DFT results

Q: What does r2SCAN+rVV10 give for wurtzite-type AlN with magnesium substituted on 4.17% and tantalum on 2.08% of the cation sites (zero pressure, single Al₄₅Mg₂TaN₄₈ SQS realization, uniform (no nucleation or domain walls) switching through the layered hexagonal structure) (remark: this method missed its lab check; real films switch at far lower fields)?
A: The intrinsic coercive field from the maximum slope of the switching path, forward is 27.4 MV/cm and the E_c (intrinsic, max. path slope, backward) is 27.4 MV/cm.

Q: What does HSE06 on r2SCAN geometries give for an O atom (bonded to 1 In, 2 Ga and 1 Zn at 1.84 to 2.41 Å) in reduced-density amorphous InGaZnO₄ (ρ = 5.53 g cm⁻³) (pristine structure from quench run 1) (remark: such values missed their lab check; a learned potential made the glass)?
A: The nuclear quadrupole coupling constant C_Q of ¹⁷O is -3.64 MHz.

Q: What does transition-state theory on r2SCAN-D4//PBE0-D3(BJ) give for the gas-phase reaction SbH2(NH2) → SbH + NH3 (remark: not checked against measurements; the products need a change of spin)?
A: The log10 of the high-pressure-limit rate constant in s⁻¹ at 200 °C is -6.4, the log10 of the high-pressure-limit rate constant in s⁻¹ at 300 °C is -3.0 and the log10 of the high-pressure-limit rate constant in s⁻¹ at 400 °C is -0.5.

Task: estimate the CCSD(T)//ωB97X-D3(BJ) result for the capture of a free electron by vapor-phase Al(CF₃)₂ with dissociation to Al(CF₃)⁻ + CF₃ (remark: not checked against measurements).
Answer: thermochemical onset at 0 K 0.88 eV

Q: What does ωB97M-V/SMD//B3LYP-D4 with 12 explicit outer waters and a learned potential's vibrations give for the aqueous conversion of [V(OH)3(H2O)3] (octahedral, triplet) to [V(OH)3(H2O)2] (trigonal bipyramidal, triplet) (balanced with H2O(l)) (remark: not checked against measurements; unsure by about 10 kJ/mol)?
A: The standard Gibbs energy change (ΔG°, 25 °C) is 19.0 kJ/mol.

Task: estimate the LAK on r2SCAN geometries result for an O atom (bonded to 3 Ga; 2.55 Å from the defect) at an O vacancy holding one H (charge -1; as H on metal; the missing O was bonded to 3 Ga; nearest metals Ga at 1.5 Å, Ga at 1.7 Å, Ga at 2.2 Å, Ga at 2.9 Å and Ga at 3.4 Å) in Ga₂O₃ in the amorphous phase (remark: such values missed their lab check; a learned potential made the glass; metals trap two of the electrons, and in HSE06 such forms are almost never as stable as charge +1; includes a lasting rearrangement of the glass).
Answer: nuclear quadrupole coupling constant C_Q of ¹⁷O 5.84 MHz

Q: What does ωB97M-V//ωB97X-D3(BJ) give for the gas-phase DI channel e⁻ + AsOI₂ → 2e⁻ + AsOI⁺ + I (remark: not checked against measurements)?
A: The thermochemical onset at 0 K is 9.75 eV.

Task: estimate the r2SCAN+rVV10 result for the etch step *NH + HBr(g) → Br (on 1 Al) + *NH-H (HBr splitting its H-Br bond) on AlN(101̄0) surface passivated with one fluorine atom on every top-layer aluminum and one hydrogen atom on every top-layer nitrogen (0.93 nm² slab model) (remark: not checked against measurements).
Answer: ΔE‡ relative to the adsorbed reactants 2.26 eV, relative TS energy (separated reactants = 0) 1.83 eV, energy barrier for the reverse reaction 0.19 eV and overall reaction barrier, taken as the greatest climb from any state to one after it 2.26 eV

Task: estimate the DFT (r2SCAN) result for a Ga atom (neighbours O at 1.81, 1.83 and 1.84 Å; nearest metal Ga at 2.77 Å; 1.84 Å from the defect) with the most spin in its sphere at an O vacancy (charge +1; the missing O was bonded to 1 In and 2 Ga; nearest metals Ga at 1.8 Å, Ga at 1.8 Å, In at 2.5 Å, Ga at 3.0 Å and Zn at 3.2 Å) in non-crystalline In–Ga–Zn oxide with [In]:[Ga]:[Zn] = 1:3:2 (remark: not checked against measurements; a learned potential made the glass; this method's Ga and In couplings were 30 to 70% too small in two measured radicals; the isotropic part lacks core polarization; this form is never the stable one in HSE06).
Answer: a_iso for ⁶⁹Ga 959 MHz, smallest-magnitude principal value of the ⁶⁹Ga hyperfine tensor 892 MHz, principal ⁶⁹Ga HFCC (middle in magnitude) 898 MHz and gallium-69 principal hyperfine parameter A of largest magnitude 1087 MHz

Task: estimate the DD-RSH-CAM result for a manganese dopant on a silicon site (MnSi) in zinc-blende SiC (remark: this method missed its lab check).
Answer: max. stable charge state q 1 e and lowest stable charge state q -2 e

Q: What does a collision-limit estimate on CCSD(T)//PBE0-D3(BJ) with Lindemann falloff give for the gas-phase reaction CH2CHCHCCH2 → CH2CHCCCH2 + H (remark: not checked against measurements)?
A: The log10(k_max / s⁻¹) at 300 °C in 100 Pa N₂, with k_max an upper bound on the rate constant is -15.9.

Task: estimate the DFT (PBEsol) result for interstitial hydrogen in an a-HfO₂ stack contacted on both sides by TaN(001) electrodes, with an O excess of 4.8 nm⁻² (3.2 Å deep in the electrode from interface 1, areal density 8.0×10¹³ cm⁻²) (remark: one site in one model).
Answer: Bader charge of the H atom -0.47 e

Task: estimate the transition-state theory on ωB97M-V//r2SCAN+rVV10 result for the reaction O-H* + Ru(tmm)(CO)3 → O-Ru(CO)3(tmm·H)* (Ru(tmm)(CO)3 = tricarbonyl(trimethylenemethane)ruthenium) at a full inhibitor layer of acetylacetone (enol) (bound by Hacac + OH* → C5H7O2* + H2O; 3.6 per nm²) on amorphous Al2O3 with 7.2 OH per nm² (1.11 nm² cell, gas at 10 Pa) (remark: not checked against measurements; a higher saddle may lie on the way; a surface atom is drawn up, over an unknown barrier; an unconfirmed saddle; one patch of a glass that a learned potential made; the product can fall back, so it assumes a further step that takes 1 s; the slab has a lower form; with estimated vibrations).
Answer: common logarithm of the net per-site reaction rate in s⁻¹ at 150 °C, competition from other reactions ignored -33.5, common logarithm of the net per-site reaction rate in s⁻¹ at 250 °C, competition from other reactions ignored -29.8 and common logarithm of the net per-site reaction rate in s⁻¹ at 350 °C, competition from other reactions ignored -27.3

Q: What does RPBE on r2SCAN geometries give for V_Ru in a-Ru₈₀P₂₀ (unweighted average over sites) (remark: not checked against measurements; a learned potential made the glass; sites were chosen for an easy hop of the host's atom)?
A: The barrier for a nearby ruthenium atom to jump into the vacant site is 0.91 eV.

Task: estimate the HSE06 ΔSCF result for a Hf atom (bonded to 6 O at 1.98 to 2.22 Å; 5.5 Å into the amorphous HfO2 from the interface) in a stack of amorphous HfO2 on amorphous In3GaZn2O8 (remark: atoms' shifts narrowly missed their lab check; one small model of the interface; the frozen core made Hf's shifts 21% too large in test molecules).
Answer: Hf 4f XPS peak shift towards higher binding energy from the average position inside the amorphous HfO₂ 0.02 eV

Q: What does r2SCAN+rVV10 on rescaled rev-vdW-DF2 geometries give for a single C_Si defect 4.4 Å beneath the Si-terminated t-WSi₂(112) surface (remark: the same calculation in rev-vdW-DF2 missed its lab check on pure metals)?
A: The substitution energy of C for Si (C referenced to gas-phase CH₄ minus 2 H₂, Si to solid Si) is 4.89 eV.

Q: What does rev-vdW-DF2 give for Mo(cyclo[CCHCHCHCHCH])(C6H6) adsorbed on Mo(110) precovered with 11.4 O per nm² (lateral cell area: 1.75 nm²) (remark: the layer rearranges into a higher form than its reference, and a lower one may exist; the layer has a lower arrangement that the search missed)?
A: The d_min(Mo_ads-Mo_surf) is 2.70 Å, the shortest C–Mo bond length between adsorbate and surface is 2.10 Å, the max. Mo-C bond length (adsorbate) is 2.42 Å and the longest C-C bond length in the adsorbate is 1.46 Å.

Task: estimate the PBE0-D3(BJ) result for the gas-phase reaction Ti(OEt)4 → TiH(OEt)3 + MeCHO (remark: not checked against measurements; the saddle lies below the separated products).
Answer: enthalpy of activation, ΔH‡, at T = 298 K for one step 210.2 kJ/mol and entropy of activation at 298 K and 1 bar (one step) -13 J/(mol K)

Task: estimate the B2GP-PLYP-D3(BJ)//ωB97X-D3(BJ) result for gaseous Fe(CO)2 (name: dicarbonyliron) (remark: not checked against measurements; the double hybrid and the other functionals disagree; spin-contaminated).
Answer: vertical EA -0.07 eV

Task: estimate the HSE06 on r2SCAN geometries result for 4H-SiC (P63mc) with Sn on 2.08% of the C sites (1.0×10²¹ cm⁻³) (periodic array of neutral dopants, site beside 4 Si (hexagonal), at the undoped r2SCAN lattice, site symmetry 3m, no spin-orbit coupling) (remark: not checked against measurements; another form is close in energy, and other methods may prefer it).
Answer: host-band free-carrier count per dopant 0.00 and energy separation of filled and empty bands in the doped crystal at the calculated k-points 2.080 eV

Task: estimate the r2SCAN + a Boltzmann size-effect model result for Cu₃Sn in P6₃/mmc (grain-boundary-free, perfectly rough surfaces (p = 0), orientationally averaged) (remark: not checked against measurements; its bulk resistivity comes from a calculation that missed its lab check).
Answer: 295 K resistivity of a square nanowire, 5 nm × 5 nm cross-section 26.5 μΩ·cm, 295 K resistivity of a square nanowire, 10 nm × 10 nm cross-section 16.8 μΩ·cm, 295 K resistivity of a square nanowire, 20 nm × 20 nm cross-section 11.8 μΩ·cm and 295 K resistivity of a square nanowire, 50 nm × 50 nm cross-section 8.89 μΩ·cm

Q: What does r2SCAN+rVV10 give for an isolated slab with 8 metal-atom layers built from bulk P42/nmc Hf₀.₅Zr₀.₅O₂ in the (100) orientation (indexing cell 3.6 × 3.6 × 5.2 Å, alternate-plane Hf/Zr order, substitution per face: 3 × (2 F for one O) per 37 Å²) (remark: not checked against measurements; it may have no barrier to the lower form; only metastable)?
A: The d_7,8 (cation layers numbered from the higher-E_vac surface) is 1.707 Å.

Task: estimate the scalar-relativistic r2SCAN result for an isolated neutral As–Lu atom pair (energetically lowest electronic state obtained).
Answer: HOMO eigenvalue at an interatomic distance of 1.4 Å -4.15 eV, HOMO eigenvalue at an interatomic distance of 1.5 Å -4.20 eV, HOMO eigenvalue at an interatomic distance of 1.6 Å -4.29 eV, HOMO eigenvalue at an interatomic distance of 1.8 Å -4.41 eV, HOMO eigenvalue at an interatomic distance of 2 Å -4.76 eV and HOMO eigenvalue at an interatomic distance of 2.2 Å -4.61 eV

Task: estimate the transition-state theory on optB88-vdW//r2SCAN+rVV10 result for the reaction Mo(cht)(CO)3 → Mo(cht)(CO)2* + CO (Mo(cht)(CO)3 = tricarbonyl(cycloheptatriene)molybdenum) at a full inhibitor layer of trimethoxy(propyl)silane (bound by Si(nPr)(OMe)3 + H* → SiC5H13O2* + CH4O; 2.8 per nm²), less one molecule per cell, on amorphous SiO₂ film surface with an areal OH density of 4.1/nm² (1.45 nm² surface unit cell, gas-phase pressure of 10 Pa) (remark: not checked against measurements; from a constrained structure, not a true saddle; one patch of a glass that a learned potential made; the slab has a lower form; with estimated vibrations).
Answer: activation energy of the reaction from the adsorbed state, from the local Arrhenius slope at 250 °C 1.47 eV, log10 of the surface reaction rate constant relative to the adsorbed state, k in s⁻¹, T = 250 °C -1.3, decadic logarithm of the reverse reaction rate constant, k in s⁻¹, at 250 °C 9.6 and log10 of the fraction of impinging molecules that react at 250 °C -8.6

Task: estimate the DFT (r2SCAN) result for vacancy-compensated Sr-doped Pca2₁ HfO₂, Sr on 6.25% of cation sites and vacancies on 3.12% of O sites ((111) film, equibiaxial strain -2%, one SQS realization, cell contents Hf₃₀Sr₂O₆₂) (remark: not checked against measurements).
Answer: unit-cell parameter a 5.234 Å, lattice constant b 5.008 Å and c 5.090 Å

Q: What does scalar-relativistic Hartree-Fock give for an isolated neutral Li–Cs atom pair (spin-polarized (unrestricted), lowest state found) (remark: unlike r2SCAN's)?
A: The difference between the numbers of majority- and minority-spin electrons at 0.1 Å is 2, the difference between the numbers of majority- and minority-spin electrons at 0.125 Å is 0.00, the difference between the numbers of majority- and minority-spin electrons at 0.15 Å is 0.00, the difference between the numbers of majority- and minority-spin electrons at 0.35 Å is 0.00, the difference between the numbers of majority- and minority-spin electrons at 0.4 Å is 0.00 and the difference between the numbers of majority- and minority-spin electrons at 0.5 Å is 2.

Q: What does r2SCAN+rVV10 give for a fully strained (unrelaxed in-plane) epitaxial Rh layer on Cu(110) (remark: this method missed its lab check on wetting)?
A: The incremental formation energy per atom of layer 1 vs. unstrained bulk metal (negative values indicate wetting) is 0.60 eV, the layer 2 addition energy per atom, relative to the equilibrium bulk metal is 0.14 eV, the layer 3 addition energy per atom, relative to the equilibrium bulk metal is 0.26 eV, the excess surface energy of the monolayer-covered substrate over the bare substrate, bulk-metal reference is 1.08 J m-2, the average energy per atom to desorb the whole first monolayer as free atoms is 5.18 eV and the energy change per atom on swapping the first monolayer with the substrate's outermost layer is -0.37 eV.

Task: estimate the CCSD(T)//ωB97X-D3(BJ) result for the gas-phase ion-pair dissociation e⁻ + GaCl₂(AsH₃) → GaCl(AsH₃)⁺ + Cl⁻ + e⁻ (remark: not checked against measurements).
Answer: thermochemical onset at 0 K 7.12 eV

Task: estimate the DFT (PBEsol) result for the tin-vacancy pair (SnIn–VIn) in bixbyite In₂O₃ (in the most stable geometry along its diffusion pathway) (remark: a rival form or path lies close; not checked against measurements).
Answer: ΔV_rel (q = -2, E_F = E_V) 2.8 Å³ and relaxation volume for q = -2, E_F at the CBM -7.8 Å³

Task: estimate the r2SCAN on r2SCAN+rVV10 geometries result for Si in place of Al at the 180° domain wall on (10-10) in wurtzite AlN (the zigzag inversion boundary IDB*, at +4% biaxial strain across the polar axis, charge +1, one defect per 94 Å² of wall) (remark: not checked against measurements; uncorrected for its images' field, which can attract the wall).
Answer: domain-wall binding energy of the defect (positive = bound) 0.064 eV and abs(ΔE) between the two domains 0.000 eV

Task: estimate the scalar-relativistic CCSD(T) result for an isolated pair of neutral Br and Ta atoms (lowest electronic state found, relative to the separate atoms) (remark: not checked against measurements).
Answer: interaction energy at a separation of 0.6 Å 1581.1 eV, interaction energy at a separation of 0.7 Å 878.2 eV, interaction energy at a separation of 0.8 Å 521.4 eV, interaction energy at a separation of 0.9 Å 322.9 eV and interaction energy at a separation of 1 Å 204.5 eV

Task: estimate the r2SCAN+rVV10 result for antipolar orthorhombic ZrO₂ (Pbca) with 3.12 cat.% La, 3.12 cat.% Gd and charge-compensating oxygen vacancies (1.56% of O sites) (no applied stress, one SQS realization with cell contents Zr₃₀LaGdO₆₃).
Answer: mean La charge state from Bader partitioning, positive for electron loss 2.12 e, mean Zr charge state from Bader partitioning, positive for electron loss 2.68 e, mean Gd charge state from Bader partitioning, positive for electron loss 2.21 e and mean O charge state from Bader partitioning, positive for electron loss -1.35 e